DFT results

HO2⁻ cleavage of the Si–N bond in Si(NHSiH3)(NH2)2–NHSiH3 (Si3N4 cluster model) in aqueous solution, without O–O bond scission, explicit solvation by 3 further H2O, 1 mol dm⁻³ etchant, by an associative mechanism; r2SCAN-D4/SMD//B3LYP-D4 (remark: this method missed its lab check); Gibbs energy of the reactant complex relative to the separated reactants (25 °C): 14.0 kJ/mol; Gibbs energy of the intermediate relative to the separated reactants (adduct, 25 °C): 30.6 kJ/mol; Gibbs energy of the second transition state relative to the separated reactants (Si-N breaks and H transfer, 25 °C): 40.3 kJ/mol; Gibbs energy of the product complex relative to the separated reactants (25 °C): -27.9 kJ/mol
the aqueous cleavage of the Ge-Si bond of GeH2(SiH3)-SiH3 (a cluster model of SiGe) by HF, 1 further explicit water, etchant at 1 mol/L, direct path with no adduct; ωB97M-V/C-PCM//B3LYP-D4 (remark: this method missed its lab check); Gibbs energy of the reactant complex relative to the separated reactants (25 °C): 37.7 kJ/mol; Gibbs energy of the intermediate relative to the separated reactants (with the bond broken and a new group on the center, 25 °C): 248.2 kJ/mol; Gibbs energy of the second transition state relative to the separated reactants (H transfer, 25 °C): 257.1 kJ/mol; Gibbs energy of the product complex relative to the separated reactants (25 °C): 12.7 kJ/mol
hydrolysis of the Si-Si bond in SiF3-Si(OH)3 (a cluster model of silicon) in aqueous solution, in neat water with 3 additional explicit waters, associative route; LC-ωPBE-D3(BJ)/SMD//B3LYP-D4 (remark: this method missed its lab check); Gibbs energy of the reactant complex relative to the separated reactants (25 °C): 2.3 kJ/mol; Gibbs energy of the first transition state relative to the separated reactants (Si-O forms and 2 H transfers, 25 °C): 36.3 kJ/mol; Gibbs energy of the intermediate relative to the separated reactants (adduct, 25 °C): 9.9 kJ/mol; Gibbs energy of the second transition state relative to the separated reactants (Si-Si breaks and H transfer, 25 °C): 108.5 kJ/mol; Gibbs energy of the product complex relative to the separated reactants (25 °C): -110.3 kJ/mol
aqueous cleavage of the Zn-O bond of Zn(OH)(H2O)2-OSn(OH)3 (a cluster model of an oxide of In, Ga, Zn or Sn, such as IGZO or ITO) by HF with H3O⁺, route starting with metal binding of the new group, in 1 M pre-associated etchant with 3 extra explicit solvent waters; PBE0-D3(BJ)/SMD//B3LYP-D4 (remark: this method missed its lab check; includes the metal's uptake of water; the metal may hold too few waters; forms with a further bridge, which can be much lower, were left out); Gibbs energy of the reactant complex relative to the separated reactants (25 °C): -135.5 kJ/mol; Gibbs energy of the first transition state relative to the separated reactants (Zn-F forms, 25 °C): -127.7 kJ/mol; Gibbs energy of the first intermediate relative to the separated reactants (with the bond whole and a new group other than water on the metal, 25 °C): -140.1 kJ/mol
Si–N bond cleavage in the silicon nitride cluster model Si(OH)3-NHSi(OH)3 by F⁻ with NH4⁺ in aqueous solution, associative mechanism, 3 additional explicit waters, preformed etchant complex at 1 mol/L; ωB97M-V/SMD//B3LYP-D4 (remark: this method missed its lab check); Gibbs energy of the reactant complex relative to the separated reactants (25 °C): -0.9 kJ/mol; Gibbs energy of the first transition state relative to the separated reactants (Si-F forms, 25 °C): 30.9 kJ/mol; Gibbs energy of the first intermediate relative to the separated reactants (adduct, 25 °C): 19.3 kJ/mol; Gibbs energy of the second transition state relative to the separated reactants (H transfer, 25 °C): 34.9 kJ/mol; Gibbs energy of the second intermediate relative to the separated reactants (adduct, 25 °C): 3.5 kJ/mol; Gibbs energy of the third transition state relative to the separated reactants (Si-N breaks, 25 °C): 18.7 kJ/mol
the aqueous oxidation of the Si-Ge bond of SiH2-Ge on an edge of a ten-atom cage cut from silicon and capped with H, as on a (100) face, with Si elsewhere (a cluster model of SiGe) by peracetic acid, 3 further explicit waters, etchant at 1 mol/L, one-step oxidation; ωB97M-V/C-PCM//B3LYP-D4 (remark: this method missed its lab check); Gibbs energy of the reactant complex relative to the separated reactants (25 °C): 33.9 kJ/mol; Gibbs energy of the product complex relative to the separated reactants (25 °C): -369.6 kJ/mol
HBr-induced splitting of AlCl2(H2O)-AsH2 (AlAs model cluster) at its Al–As bond under aqueous conditions, direct reaction with 1 M pre-associated etchant without forming an adduct, 3 extra explicit solvent waters; r2SCAN-D4/SMD//B3LYP-D4 (remark: this method missed its lab check; includes the metal's uptake of water; the metal may hold too few waters); Gibbs energy of the reactant complex relative to the separated reactants (25 °C): 4.7 kJ/mol; Gibbs energy of the first transition state relative to the separated reactants (H transfer, 25 °C): 12.6 kJ/mol; Gibbs energy of the intermediate relative to the separated reactants (with the bond whole and no new group other than water on the metal, 25 °C): -73.9 kJ/mol; Gibbs energy of the second transition state relative to the separated reactants (Al-Br forms and Al-As breaks, 25 °C): -34.8 kJ/mol; Gibbs energy of the product complex relative to the separated reactants (25 °C): -65.9 kJ/mol
cleavage by F⁻ ion in water of the Si-O bond linking Si(C2H5)(CH3)2 and OSiH3 in a cluster model of a silylated oxide or low-k film, explicit solvation by 3 further H2O, 1 mol dm⁻³ etchant, by an associative mechanism; ωB97M-V/C-PCM//B3LYP-D4 (remark: this method missed its lab check); Gibbs energy of the reactant complex relative to the separated reactants (25 °C): 45.4 kJ/mol; Gibbs energy of the first transition state relative to the separated reactants (Si-F forms, 25 °C): 88.3 kJ/mol; Gibbs energy of the intermediate relative to the separated reactants (adduct, 25 °C): 75.0 kJ/mol; Gibbs energy of the second transition state relative to the separated reactants (Si-O breaks, 25 °C): 81.4 kJ/mol; Gibbs energy of the product complex relative to the separated reactants (25 °C): 59.9 kJ/mol
Si–N bond-breaking reaction between OH⁻ and SiF2-NH in the Si3N4 model ring SiF2NH(SiH2NH)3 under aqueous conditions, explicit solvation by 3 further H2O, 1 mol dm⁻³ etchant, by an associative mechanism; r2SCAN-D4/SMD//B3LYP-D4 (remark: this method missed its lab check); Gibbs energy of the reactant complex relative to the separated reactants (25 °C): 24.4 kJ/mol; Gibbs energy of the first transition state relative to the separated reactants (Si-O forms, 25 °C): 37.5 kJ/mol; Gibbs energy of the first intermediate relative to the separated reactants (adduct, 25 °C): 21.4 kJ/mol; Gibbs energy of the second intermediate relative to the separated reactants (adduct, 25 °C): -44.9 kJ/mol; Gibbs energy of the third intermediate relative to the separated reactants (adduct, 25 °C): 0.7 kJ/mol; Gibbs energy of the fourth transition state relative to the separated reactants (Si-N breaks and H transfer, 25 °C): 7.9 kJ/mol
Al–N bond cleavage in Al(OH)F(H2O)-NHAl(OH)2(H2O) (a cluster model of AlN) by HF together with H3O⁺ in aqueous solution, route starting with metal binding of the new group, in 1 M pre-associated etchant with 3 extra explicit solvent waters; ωB97M-V/SMD//B3LYP-D4 (remark: this method missed its lab check; includes the metal's uptake of water; the metal may hold too few waters; forms with a further bridge, which can be much lower, were left out); Gibbs energy of the reactant complex relative to the separated reactants (25 °C): -64.4 kJ/mol; Gibbs energy of the first transition state relative to the separated reactants (Al-F forms, 25 °C): -57.7 kJ/mol; Gibbs energy of the intermediate relative to the separated reactants (with the bond whole and a new group other than water on the metal, 25 °C): -88.6 kJ/mol; Gibbs energy of the second transition state relative to the separated reactants (Al-N breaks, 25 °C): -35.4 kJ/mol; Gibbs energy of the product complex relative to the separated reactants (25 °C): -155.2 kJ/mol
nucleophilic cleavage of the Si–O bond of SiF3–OGa(OH)2(H2O), a molecular model of gallium silicate, by the F⁻ ion in water, explicit solvation by 3 further H2O, 1 mol dm⁻³ etchant, by an associative mechanism; PBE0-D3(BJ)/SMD//B3LYP-D4 (remark: this method missed its lab check; includes the metal's uptake of water; the metal may hold too few waters; forms with a further bridge, which can be much lower, were left out); Gibbs energy of the reactant complex relative to the separated reactants (25 °C): -16.2 kJ/mol; Gibbs energy of the first transition state relative to the separated reactants (Si-F forms, 25 °C): 3.2 kJ/mol; Gibbs energy of the first intermediate relative to the separated reactants (adduct, 25 °C): -31.9 kJ/mol; Gibbs energy of the second transition state relative to the separated reactants (H transfer, 25 °C): -24.3 kJ/mol; Gibbs energy of the second intermediate relative to the separated reactants (adduct, 25 °C): -27.1 kJ/mol; Gibbs energy of the third transition state relative to the separated reactants (Si-O forms, 25 °C): -4.9 kJ/mol
the aqueous cleavage of the Si-P bond of SiF3-PH2 (a cluster model of phosphorus-doped silicon) by HF, 3 further explicit waters, etchant at 1 mol/L, associative path; ωB97M-V/C-PCM//B3LYP-D4 (remark: this method missed its lab check); Gibbs energy of the reactant complex relative to the separated reactants (25 °C): 36.9 kJ/mol; Gibbs energy of the first transition state relative to the separated reactants (Si-F forms and 2 H transfers, 25 °C): 42.6 kJ/mol; Gibbs energy of the first intermediate relative to the separated reactants (adduct, 25 °C): 20.2 kJ/mol; Gibbs energy of the second transition state relative to the separated reactants (2 H transfers, 25 °C): 42.6 kJ/mol; Gibbs energy of the second intermediate relative to the separated reactants (adduct, 25 °C): -14.6 kJ/mol; Gibbs energy of the third transition state relative to the separated reactants (Si-O forms, 25 °C): -9.0 kJ/mol